Computed values

Q: What does LDA on r2SCAN+rVV10 geometries give for a freestanding (101)-oriented HfO₂ thin film 8 cation layers thick, cut from the ferroelectric orthorhombic Pca2_1 phase (polar axis along c, each face with 1 extra O in peroxide form per 36 Å² surface cell) (remark: not checked against measurements; includes the effect of the field from its faces' net charge; the bare film is only metastable; it may have no barrier to the lower form; only metastable)?
A: The reaction energy per O added to the bare film as a peroxide from O₂ (negative if favourable) is -0.808 eV.

Task: estimate the DD-r2SCAN result for the C(Si)–Hf(Si) complex in alpha-quartz SiO₂ (ground-state configuration in each charge state) (remark: not checked against measurements).
Answer: defect relaxation volume in charge state +1 at EF = E_VBM 14.4 Å3 and relaxation volume (charge state +1, electron reservoir at the CBM) 35.1 Å3